Computed values

Within PBE, Hf2AgCd (P4mm, #99) (ε_biaxial = -1.5%, strain plane (001)) is found to have a density of states within about 0.4 eV of the Fermi energy of 0.488 states/eV per atom.

Within PBE+D3, a two-dimensional structure of CuSnO2 (P4mm, #99) (number of layers: 2) (remark: doubtful: the k-mesh, or the interpolation on it, may be too coarse) is found to have a work function φ of 5.07 eV.

Within PBEsol+D3(BJ), the point defect v_{O} (q = 0) in SOD-magnesium monoxide (supercell size: 24 atoms, chemical potential limit: Mg-rich) is found to have a formation energy of 0.89 eV.

In4AlGaN6 (Cm, #8) was studied in GFN1-xTB (tight binding), where its Voigt–Reuss–Hill shear modulus equals 33.69 GPa, its Hill Young's modulus EH equals 89.08 GPa and its highest Γ-point phonon frequency of the simulation cell equals 484.2 cm-1.

WMoNi4 (C2/m, #12) was studied in PET-OMat-S (machine-learned potential), where its compression modulus equals 231 GPa.

BaSrHf2O6 (Fm-3m, #225) was studied in PBE, where its Voigt–Reuss–Hill shear modulus equals 101.1 GPa, its Hill Young's modulus EH equals 250.8 GPa, its highest Γ-point phonon frequency of the simulation cell equals 816.1 cm-1, its Poisson's ratio (Voigt–Reuss–Hill average) equals 0.241, its isotropic aggregate VP equals 6.170 km/s and its S-wave velocity of the polycrystalline material equals 3.604 km/s.

AlInGa2Zn2O8 (C2/m, #12) was studied in r2SCAN+D4, where its Voigt–Reuss–Hill shear modulus equals 85.97 GPa, its Hill Young's modulus EH equals 223.9 GPa, its highest Γ-point phonon frequency of the simulation cell equals 694.5 cm-1, its mixing energy relative to InGaZnO4 and AlGaZnO4 in the Imma structure equals 16.78 meV per atom, its Poisson's ratio (Voigt–Reuss–Hill average) equals 0.302 and its isotropic aggregate VP equals 7.079 km/s.

Within SevenNet-l3i5 (machine-learned potential), a (001)-oriented surface of tetragonal gamma-lithium aluminium oxide (4.7 Å slab) is found to have a γ_surf of 1.58 J/m2.

Within optB86b-vdW, a (010)-oriented surface of BaNCSCl (P21/m, #11) (6.9 Å slab) (remark: doubtful: it includes the strain energy of another functional's geometry) is found to have a γ_surf of 0.45 J/m2.

The point defect Hf_{Ti} in TiNbO4 (I-4m2, #119) (substitution level 1/5) was studied in HSE06, where its cell spin magnetic moment equals 3.911 Bohr magnetons and its maximum site-projected spin moment equals 0.575 Bohr magnetons.

The point defect v_{O} (q = 0) in α-sodium aluminum dioxide (+1.2% biaxial strain in the (0001) plane of the ordered structure, 28-atom supercell, referenced to the pure elements) was studied in PBE+D3(BJ) (remark: doubtful: it includes the strain energy of another functional's geometry), where its formation energy equals 6.87 eV.

A (11-20)-oriented surface of scandium orthoaluminate (R3c, #161) (10.1 Å slab) was studied in PBEsol, where its γ_surf equals 1.61 J/m2.

A (11-20)-oriented surface of BaHfO2 (R3m, #160) (3.7 Å slab) was studied in PBEsol, where its work function φ equals 2.29 eV.

Within PET-OMAD-S (machine-learned potential), a (11-20)-oriented surface of Ge2SiC (R3m, #160) (3.5 Å slab) is found to have a γ_surf of 0.77 J/m2.

The point defect Cd_{In} (site 1 of 6) in In6PAs3Sb2 (P3m1, #156) (substitution level 1/18) was studied in AM05 (remark: doubtful: it includes the strain energy of another functional's geometry), where its substitutional energy equals 0.50 eV.

Within PBEsol, the (010) surface of LaLuY2O6 (Cm) (5.5 Å film) is found to have a valence band maximum below the vacuum level of 3.96 eV.

Within HSE06@PBE, a (001)-oriented film of lead monosulfide (around 12 angstroms thick, outermost lead swapped out for tin) is found to have a theoretical Eg^dir of 1.449 eV.

A (110)-oriented surface of zincblende boron monophosphide (F-43m, #216) (9.5 Å slab) was studied in PBE, where its valence band maximum below the vacuum level equals 5.59 eV.

Within HSE06@PBE, a two-dimensional structure of In2GaSe3 (Cm, #8) (number of layers: 1) is found to have a theoretical Eg^dir of 2.433 eV.

Within LDA, In3GaSe2S2 (P3m1, #156) is found to have a directional harmonic mean hole mass ⟨1/mh*⟩⁻¹ of 0.154 mₑ and a mixing energy relative to In2SeS and Ga2SeS in the P-6m2 structure of 27.04 meV per atom.

Within PBE0@PBE, ferroelectric lithium metaniobate (R3c, #161) is found to have a theoretical Eg^dir of 6.175 eV. Experimentally, it has a smallest direct gap of 4.3 eV (single crystal, 298 K, direct transition).

AuCuSn2 (Pnnm, #58) was studied in MACE-MPA-0 (machine-learned potential), where its compression modulus equals 74 GPa.

Sc4In4AlGaN10 (Pm, #6) was studied in PBEsol, where its compression modulus equals 203 GPa.

Within PBE, the point defect v_{Ti} (q = 0) in orthorhombic perovskite barium metatitanate (30-atom cell, μi = μi(pure element)) is found to have a formation energy of 13.87 eV.

Within r2SCAN+rVV10, a (001)-oriented surface of η-AuSn4 (Ccce, #68) (13.0 Å slab) (remark: doubtful) is found to have a density of states within about 0.2 eV of the Fermi energy of 0.407 states/eV per atom.

A two-dimensional structure of As4S2OSe3 was studied in LDA (remark: doubtful: it includes the strain energy of another functional's geometry), where its E_form equals -0.17 eV atom⁻¹.

Within MACE-MPA-0 (machine-learned potential), SnSiC2 (P63mc, #186) is found to have a V/N of 13.6 Å³ per atom.

The point defect Au_{In} (q = 0) (11-fold site) in RbAu4In6 (P-6m2, #187) (33-atom host supercell) was studied in PBEsol (remark: doubtful), where its density of states within about 0.4 eV of the Fermi energy equals 0.309 states/eV per atom.

Within HSE06@PBE, β-gallium monoselenide (P63/mmc, #194) is found to have a theoretical band gap of 1.59 eV. In experiments on it, the band gap is 2.09 eV (hexagonal).

Within r²SCAN, a (110)-oriented surface of CsKS (F-43m, #216) (10.9 Å slab) (remark: doubtful: it includes the strain energy of another functional's geometry) is found to have a γ_surf of 0.18 J/m2.

Within PBEsol, a two-dimensional structure of TiSnS4 (P2/m, #10) (number of layers: 2) (remark: doubtful) is found to have a work function φ of 6.37 eV.

The point defect v_{Hf} (q = 0) in a sheet of HfSTe (36-atom simulation cell, biaxially strained in-plane by +2%, relative to the pure elements) was studied in PBEsol (remark: doubtful: it includes the strain energy of another functional's geometry), where its formation energy equals 4.67 eV.